At the r2SCAN with HSE06's shift level, amorphous Al–Zr–O–N (29.4 at.% Al, 10.9 at.% Zr, 47.8 at.% O and 12 at.% N) (remark: a learned potential made the glass) shows a computed Tauc gap of 4.24 eV and a refractive index at 633 nm of 1.967.
According to r2SCAN with HSE06's shift, amorphous Al31P25Si25B19 oxide (remark: a learned potential made the glass) has a computed Tauc gap of 7.35 eV and a refractive index at 633 nm of 1.500.
According to DFT-r2SCAN, MoTi glass (atomic ratio Mo:Ti = 79:21) (remark: a learned potential made the glass) has a density of 8.791 g/cm³, a mean coordination of 13.0, a mean bond length of 2.896 Å and a formation energy of 0.225 eV/atom.
According to r2SCAN+rVV10, amorphous SiCN:H (10 at.% Si, 56 at.% C, 8 at.% N and 26 at.% H, 2.795 g/cc) (remark: a learned potential made the glass) has a Young's modulus of 339 GPa, a mean coordination of 3.67, a mean bond length of 1.593 Å, a formation energy of 0.197 eV/atom and a pressure of 21 GPa.
According to r2SCAN+rVV10, amorphous B–Ca–Al–O (18.7 at.% B, 12.8 at.% Ca, 11.1 at.% Al and 57.4 at.% O) (remark: a learned potential made the glass) has a density of 2.683 g/cm³, a Young's modulus of 78.1 GPa, a mean coordination of the cations of 4.46, a mean bond length of 1.930 Å and a formation energy of -3.01 eV/atom.
According to r2SCAN with HSE06's shift, amorphous Ta–La–Ti–O (19 at.% Ta, 8.5 at.% La, 4.1 at.% Ti and 68.4 at.% O) (remark: a learned potential made the glass) has a computed Tauc gap of 4.64 eV and a refractive index at 633 nm of 2.107.
At the DFT-r2SCAN level, amorphous Co64P23Ni13 (remark: a learned potential made the glass) shows a density of 8.007 g/cm³, a mean coordination of 11.8, a mean bond length of 2.465 Å and a formation energy of -0.159 eV/atom.
According to r2SCAN with HSE06's shift, amorphous Hf–Al–Mg–O (28.6 at.% Hf, 3.5 at.% Al, 2.8 at.% Mg and 65.2 at.% O) (remark: a learned potential made the glass) has a computed Tauc gap of 5.53 eV and a refractive index at 633 nm of 2.047.
At the DFT-r2SCAN level, amorphous In67Si21Zn12 oxide (remark: a learned potential made the glass) shows a static dielectric constant of 13.1.
At the r2SCAN with HSE06's shift level, amorphous Ta–Te–O (3.6 at.% Ta, 29.1 at.% Te and 67.3 at.% O) (remark: a learned potential made the glass) shows a computed Tauc gap of 3.62 eV and a refractive index at 633 nm of 2.200.
At the DFT-HSE06 level, amorphous SiAsSe (atomic ratio Si:As:Se = 11.5:48:40.5) (remark: a learned potential made the glass) shows a computed gap without tail states of 2.13 eV.
According to r2SCAN+rVV10, amorphous Ta–Y–O (19.1 at.% Ta, 13.3 at.% Y and 67.6 at.% O) (remark: a learned potential made the glass) has a density of 7.085 g/cm³, a Young's modulus of 97.5 GPa, a mean coordination of the cations of 6.30, a mean bond length of 2.135 Å and a formation energy of -3.38 eV/atom.
According to r2SCAN+rVV10, amorphous Nb–Hf–O (23.8 at.% Nb, 5.6 at.% Hf and 70.6 at.% O) (remark: a learned potential made the glass) has a mean coordination of the cations of 5.75, a mean bond length of 1.990 Å and a formation energy of -2.99 eV/atom.
According to r2SCAN with HSE06's shift, amorphous Bi–Zr–Hf–O (12.8 at.% Bi, 12.4 at.% Zr, 10.3 at.% Hf and 64.5 at.% O) (remark: a learned potential made the glass) has a computed Tauc gap of 3.53 eV and a refractive index at 633 nm of 2.293.
According to r2SCAN with HSE06's shift, amorphous GaGeSe (atomic ratio Ga:Ge:Se = 20:16:64) (remark: a learned potential made the glass) has a refractive index at 1550 nm of 2.495.
According to DFT-r2SCAN, amorphous Si–Al–Li–O (23 at.% Si, 9.7 at.% Al, 4.5 at.% Li and 62.8 at.% O) (remark: a learned potential made the glass) has a static dielectric constant of 5.19.
At the DFT-r2SCAN level, CoFeZrTa glass (atomic ratio Co:Fe:Zr:Ta = 43:29:15:13) (remark: a learned potential made the glass) shows a density of 9.510 g/cm³, a mean coordination of 12.5, a mean bond length of 2.700 Å and a formation energy of 0.0183 eV/atom.
At the DFT-HSE06 level, amorphous GaAsSeS (atomic ratio Ga:As:Se:S = 9:46:7.7:37.4) (remark: a learned potential made the glass) shows a computed gap without tail states of 2.11 eV.
According to r2SCAN+rVV10, amorphous La–Hf–Al–Zr–O (16.8 at.% La, 11.2 at.% Hf, 6.7 at.% Al, 2.6 at.% Zr and 62.8 at.% O) (remark: a learned potential made the glass) has a density of 6.756 g/cm³, a Young's modulus of 106 GPa, a mean coordination of the cations of 6.23, a mean bond length of 2.270 Å and a formation energy of -3.68 eV/atom.
At the DFT-r2SCAN level, amorphous Si–Ge–Al–O (24.1 at.% Si, 5.8 at.% Ge, 4.1 at.% Al and 66 at.% O) (remark: a learned potential made the glass) shows a static dielectric constant of 4.47.
According to r2SCAN with HSE06's shift, amorphous GeAsTe (atomic ratio Ge:As:Te = 27:20:53) (remark: a learned potential made the glass) has a refractive index at 1550 nm of 4.402.
At the DFT-r2SCAN level, amorphous SiN:H (45 at.% Si, 30 at.% N and 25 at.% H, 2.407 g/cc) (remark: a learned potential made the glass) shows a static dielectric constant of 9.18.
According to r2SCAN+rVV10, amorphous tantala (remark: a learned potential made the glass) has a density of 7.724 g/cm³, a Young's modulus of 103 GPa, a mean coordination of the cations of 5.79, a mean bond length of 1.964 Å and a formation energy of -3.03 eV/atom.
At the r2SCAN with HSE06's shift level, amorphous La–Al–Hf–O (13.2 at.% La, 12.4 at.% Al, 12 at.% Hf and 62.4 at.% O) (remark: a learned potential made the glass) shows a computed Tauc gap of 5.77 eV and a refractive index at 633 nm of 1.945.
At the r2SCAN with HSE06's shift level, amorphous Ta–Ti–Sc–O (20.7 at.% Ta, 6.7 at.% Ti, 3 at.% Sc and 69.6 at.% O) (remark: a learned potential made the glass) shows a computed Tauc gap of 4.36 eV and a refractive index at 633 nm of 2.173.
According to r2SCAN with HSE06's shift, amorphous Hf–Nb–Y–Zr–O (10.2 at.% Hf, 8.9 at.% Nb, 7.3 at.% Y, 6.6 at.% Zr and 66.9 at.% O) (remark: a learned potential made the glass) has a computed Tauc gap of 4.36 eV and a refractive index at 633 nm of 2.136.
According to r2SCAN+rVV10, amorphous Si–Ba–O (26.2 at.% Si, 10.7 at.% Ba and 63.1 at.% O) (remark: a learned potential made the glass) has a density of 3.463 g/cm³, a Young's modulus of 54.3 GPa, a mean coordination of the cations of 4.97, a mean bond length of 2.138 Å and a formation energy of -3.10 eV/atom.
According to DFT-r2SCAN, amorphous La–Zr–Nb–O (19.7 at.% La, 11.1 at.% Zr, 5 at.% Nb and 64.2 at.% O) (remark: a learned potential made the glass) has a static dielectric constant of 23.4.
According to DFT-r2SCAN, amorphous Si–Ca–O–N (35.6 at.% Si, 4.4 at.% Ca, 28.8 at.% O and 31.2 at.% N) (remark: a learned potential made the glass) has a static dielectric constant of 7.89.
According to r2SCAN+rVV10, amorphous Si–Al–Y–O–N (25.6 at.% Si, 6.6 at.% Al, 6.6 at.% Y, 41.6 at.% O and 19.6 at.% N) (remark: a learned potential made the glass) has a density of 3.214 g/cm³, a Young's modulus of 124 GPa, a mean coordination of the cations of 4.45, a mean bond length of 1.874 Å and a formation energy of -2.49 eV/atom.
At the r2SCAN+rVV10 level, amorphous SiTeSe (atomic ratio Si:Te:Se = 5:90:5) (remark: a learned potential made the glass) shows a density of 5.514 g/cm³, a Young's modulus of 18.8 GPa, a mean coordination of 2.29, a mean bond length of 2.769 Å and a formation energy of 0.0894 eV/atom.
At the DFT-r2SCAN level, amorphous La–Zr–O–N (37 at.% La, 7.1 at.% Zr, 28.5 at.% O and 27.4 at.% N) (remark: a learned potential made the glass) shows a static dielectric constant of 27.6.